Compound & Symmetry & Case & Functional & Remark & Result \\
\hline
non-crystalline HfO$_2$ with 6.7 OH groups per square nanometre and Ru(EtCp) grafted onto O by reaction of 1,1′-diethylruthenocene with a surface O-H group (EtCpH eliminated) & - & reaction Ru(EtCp)* + H2 → RuH(EtCp)* + H* (with that H on an atom that held the fragment), in-plane cell area 1.19 nm², pressure of the gas 10 Pa & transition-state theory on ωB97M-V//r2SCAN+rVV10 & not checked against measurements; one patch of a glass that a learned potential made; the adsorbed molecule has a nearly broken bond; the reference surface relaxed to a lower form; with estimated vibrations & log10 of the forward rate constant from the adsorbed state (s⁻¹) at 250 °C 5.6 \\
InGaZnO$_4$ in a low-density amorphous state at 5.24 g/cm³ & - & Zn atom (bonded to 3 O; 1.56 Å from the defect) at an O vacancy (charge 0; the missing O was bonded to 1 In and 2 Zn; nearest metals Zn at 1.6 Å, In at 1.8 Å, Zn at 2.1 Å, Zn at 3.8 Å and In at 4.0 Å) & r2SCAN & such values missed their lab check; a learned potential made the glass & ⁶⁷Zn quadrupole coupling C_Q (eQV_zz/h) 26.0 MHz; EFG asymmetry parameter η 0.51 \\
amorphous In-Zn oxide (In:Zn = 1:1) & - & O atom (bonded to 3 In and 1 Zn; 3.98 Å from the defect) at an O vacancy (charge 0; the missing O was bonded to 2 In and 2 Zn; nearest metals Zn at 1.6 Å, In at 2.0 Å, Zn at 2.1 Å, In at 2.3 Å and Zn at 3.4 Å) & r2SCAN & not checked against measurements; a learned potential made the glass; it may ionize in a larger cell; with the core hole its sign may differ & ΔE$_B$(O 1s, initial state) with respect to the pristine-film O average 0.04 eV; initial-state O 1s core-level shift (CLS) from the same atom's binding energy in the pristine structure 0.05 eV \\
non-crystalline SiO$_2$ with 4.1 surface OH groups per square nanometer & - & reaction O-H* + Ru(C6H6)(chd) → O-Ru(C6H6)(chd·H)* (Ru(C6H6)(chd) = (benzene)(1,3-cyclohexadiene)ruthenium) at a full inhibitor layer of (dimethylamino)trimethylsilane (bound by SiMe3(NMe2) + H* → SiC3H9* + C2H7N; 2.8 per nm²), less one molecule per cell,, in-plane cell area 1.45 nm², pressure of the gas 10 Pa & transition-state theory on r2SCAN+rVV10 & not checked against measurements; an unconfirmed saddle; one patch of a glass that a learned potential made; the product can fall back, so it assumes a further step that takes 1 s; the slab has a lower form; with estimated vibrations & base-10 logarithm of the per-site net rate in s⁻¹ at 150 °C, assuming no competing reactions -15.5; base-10 logarithm of the per-site net rate in s⁻¹ at 250 °C, assuming no competing reactions -15.5; base-10 logarithm of the per-site net rate in s⁻¹ at 350 °C, assuming no competing reactions -15.4 \\
bixbyite indium oxide & Ia-3 & fluorine substitutional on oxygen adjacent to a magnesium substitutional on indium, charge +1, spin 1/2, on the In site with 6 O at a mean 2.18 Å, about C1 symmetry, nucleus: Mg with 5 O at 2.07 to 2.22 Å and 1 F at 2.14 Å, part of the defect, 2.22 Å from the atom with the most spin & HSE06 & - & magnesium-25 quadrupole coupling constant eQV_zz/h 7.02 MHz; EFG asymmetry parameter η 0.09; atomic spin population (Voronoi partitioning) -0.004 electrons; PAW-sphere s spin population of the atom -0.001 electrons; spin-up minus spin-down p occupation in the atom's PAW sphere -0.001 electrons \\
gas-phase dissociation RhCp(CO)(CNMe)⁺ → RhCp(CO)⁺ + CNMe & - & CNMe: methyl isocyanide & ωB97M-V//ωB97X-D3(BJ) & not checked against measurements & D(0 K) 2.51 eV \\
IrAl intermetallic & Pm-3m & free-standing [110] nanowire (d = 0.49 nm), Al$_3$Ir$_3$ per period, 6 atoms in total & r2SCAN & magnetic here, unlike the bulk, perhaps spuriously & mean relative bond-length change Δd/d$_0$ on relaxing the ideal bulk-truncated structure -5.0 %; maximum transverse internuclear separation d$_{max}$ in the wire 3.9 angstrom \\
magnesium platinum phosphide (MgPt$_5$P) & P4/mmm & relaxed using the r2SCAN functional & r2SCAN + SOC + Boltzmann transport with a constant relaxation time & the same calculation in r2SCAN missed its lab check on Hall coefficients for a constant mean free path & ordinary R$_H$ at 295 K (H ∥ a, low-field limit, negative if electron-like) 5.90 ×10⁻¹⁰ m³/C; low-field ordinary Hall coefficient R$_H$ at 295 K for B ∥ c 0.706 ×10⁻¹⁰ m³/C; ordinary ⟨R$_H$⟩ (295 K, B → 0, orientation average) 4.17 ×10⁻¹⁰ m³/C \\
bare Mo(110) surface & - & reaction MoOCl4 → MoCl4* + O* at a full inhibitor layer of acetylacetone (enol) (bound by Hacac → C5H7O2* + ½ H2; 3.3 per nm²), cell footprint 1.54 nm² & rev-vdW-DF2//r2SCAN+rVV10 & not checked against measurements; from a constrained structure, not a true saddle; the adsorbed precursor is ionized, so this holds only at about one per cell; the inhibitors move aside, over an unknown barrier & ΔE‡ (from the adsorbed state) 1.40 eV \\
amorphous multicomponent oxide with In, Ga and Zn cations in a mole ratio of 1:1:4 & - & O atom (bonded to 4 Zn; 2.99 Å from the defect) at an O vacancy holding one H (charge -1; as H on metal; the missing O was bonded to 4 Zn; nearest metals Zn at 1.5 Å, Zn at 1.7 Å, In at 2.1 Å, Zn at 2.7 Å and Zn at 3.3 Å) & HSE06 on r2SCAN geometries & such values missed their lab check; a learned potential made the glass; it may ionize in a larger cell; metals trap two of the electrons, and in HSE06 such forms are almost never as stable as charge +1 & C_Q(¹⁷O) -2.24 MHz \\
the gas-phase reaction SiH3F → SiH2 + HF & - & - & ωB97M-V//PBE0-D3(BJ) & - & reaction enthalpy ΔH$_r$ at T = 298 K 345.5 kJ mol⁻¹; ΔG (298 K, 1 bar) 303 kJ mol⁻¹; ΔG (500 K, 1 bar) 274 kJ mol⁻¹; ΔG (700 K, 1 bar) 244 kJ mol⁻¹ \\
a free-standing (111) film of 5 cation layers cut from cubic P-43m ZrO2 & - & at +3% biaxial strain, bare, held to its symmetry & PBEsol on r2SCAN+rVV10 geometries & not checked against measurements & energy of the bulk counterpart under the same strain above the strain-free bulk P21/c phase 155.5 meV per cation \\